At the r²SCAN level, Sr2Pt4ZnIn3 (space group P-4m2, No. 115) shows a plasma frequency ωp of 4.65 eV, a square root of the mean-square Fermi velocity of 6.69 ×10⁵ m/s, a ρλ of 15.9 ×10⁻¹⁶ Ω m², a smallest intraband plasma frequency of 3.31 eV, a Drude plasma energy (maximum over directions) of 5.20 eV and a product of bulk resistivity and mean free path (ρ0λ) along the optimal axis of 12.7 ×10⁻¹⁶ Ω m².

At the r2SCAN+rVV10 level, PtAu3Bi6 (space group P21/c) shows a plasma frequency ωp of 3.79 eV, a square root of the mean-square Fermi velocity of 5.97 ×10⁵ m/s, a ρλ of 21.6 ×10⁻¹⁶ Ω m², a smallest intraband plasma frequency of 3.68 eV, a Drude plasma energy (maximum over directions) of 3.87 eV and a product of bulk resistivity and mean free path (ρ0λ) along the optimal axis of 20.8 ×10⁻¹⁶ Ω m².

At the r²SCAN level, Au4Be3 (space group I4/mmm, No. 139) shows a plasma frequency ωp of 7.09 eV, a square root of the mean-square Fermi velocity of 11.1 ×10⁵ m/s, a ρλ of 11.1 ×10⁻¹⁶ Ω m², a smallest intraband plasma frequency of 4.59 eV, a Drude plasma energy (maximum over directions) of 8.06 eV and a product of bulk resistivity and mean free path (ρ0λ) along the optimal axis of 8.73 ×10⁻¹⁶ Ω m².

According to r²SCAN, Fe3Ni8 (space group C2/m, No. 12) has a plasma frequency ωp of 5.76 eV, a square root of the mean-square Fermi velocity of 4.09 ×10⁵ m/s, a ρλ of 9.95 ×10⁻¹⁶ Ω m², a smallest intraband plasma frequency of 5.68 eV, a Drude plasma energy (maximum over directions) of 5.86 eV and a product of bulk resistivity and mean free path (ρ0λ) along the optimal axis of 9.39 ×10⁻¹⁶ Ω m².

At the r²SCAN level, CaAg3Zn2 (space group Cmcm, No. 63) shows a plasma frequency ωp of 5.28 eV, a square root of the mean-square Fermi velocity of 7.88 ×10⁵ m/s, a ρλ of 14.7 ×10⁻¹⁶ Ω m², a smallest intraband plasma frequency of 3.86 eV, a Drude plasma energy (maximum over directions) of 6.03 eV and a product of bulk resistivity and mean free path (ρ0λ) along the optimal axis of 11.5 ×10⁻¹⁶ Ω m².

According to r²SCAN, Y6As3P2S (space group C2/m, No. 12) has a plasma frequency ωp of 3.33 eV, a square root of the mean-square Fermi velocity of 7.86 ×10⁵ m/s, a ρλ of 36.0 ×10⁻¹⁶ Ω m², a smallest intraband plasma frequency of 2.90 eV, a Drude plasma energy (maximum over directions) of 3.61 eV and a product of bulk resistivity and mean free path (ρ0λ) along the optimal axis of 31.7 ×10⁻¹⁶ Ω m².

According to r²SCAN, MnNi6Ir2 (space group P-1, No. 2) has a plasma frequency ωp of 3.39 eV, a square root of the mean-square Fermi velocity of 2.28 ×10⁵ m/s, a ρλ of 12.0 ×10⁻¹⁶ Ω m², a smallest intraband plasma frequency of 2.75 eV, a Drude plasma energy (maximum over directions) of 4.02 eV and a product of bulk resistivity and mean free path (ρ0λ) along the optimal axis of 9.92 ×10⁻¹⁶ Ω m².

According to r²SCAN, Ag5AuZn6 (space group Immm, No. 71) has a plasma frequency ωp of 8.18 eV, a square root of the mean-square Fermi velocity of 13.1 ×10⁵ m/s, a ρλ of 9.96 ×10⁻¹⁶ Ω m², a smallest intraband plasma frequency of 7.68 eV, a Drude plasma energy (maximum over directions) of 8.47 eV and a product of bulk resistivity and mean free path (ρ0λ) along the optimal axis of 9.49 ×10⁻¹⁶ Ω m².

At the r²SCAN level, BaMg2Ge2 (space group I4/mmm, No. 139) shows a plasma frequency ωp of 1.95 eV, a square root of the mean-square Fermi velocity of 4.64 ×10⁵ m/s, a ρλ of 63.3 ×10⁻¹⁶ Ω m², a smallest intraband plasma frequency of 1.93 eV, a Drude plasma energy (maximum over directions) of 1.98 eV and a product of bulk resistivity and mean free path (ρ0λ) along the optimal axis of 59.9 ×10⁻¹⁶ Ω m².

At the r²SCAN level, Rh3Al16 (space group Ccce, No. 68) shows a plasma frequency ωp of 2.53 eV, a square root of the mean-square Fermi velocity of 4.54 ×10⁵ m/s, a ρλ of 37.0 ×10⁻¹⁶ Ω m², a smallest intraband plasma frequency of 2.20 eV, a Drude plasma energy (maximum over directions) of 2.75 eV and a product of bulk resistivity and mean free path (ρ0λ) along the optimal axis of 31.6 ×10⁻¹⁶ Ω m².

At the r2SCAN+rVV10 level, IrVSe4 (space group Cm, No. 8) shows a plasma frequency ωp of 0.31 eV, a square root of the mean-square Fermi velocity of 1.38 ×10⁵ m/s, a ρλ of 753 ×10⁻¹⁶ Ω m², a smallest intraband plasma frequency of 0.23 eV, a Drude plasma energy (maximum over directions) of 0.36 eV and a product of bulk resistivity and mean free path (ρ0λ) along the optimal axis of 618 ×10⁻¹⁶ Ω m².

At the r²SCAN level, YSc3Au2 (space group Pmc2_1, No. 26) shows a plasma frequency ωp of 1.94 eV, a square root of the mean-square Fermi velocity of 2.32 ×10⁵ m/s, a ρλ of 35.2 ×10⁻¹⁶ Ω m², a smallest intraband plasma frequency of 1.53 eV, a Drude plasma energy (maximum over directions) of 2.41 eV and a product of bulk resistivity and mean free path (ρ0λ) along the optimal axis of 26.8 ×10⁻¹⁶ Ω m².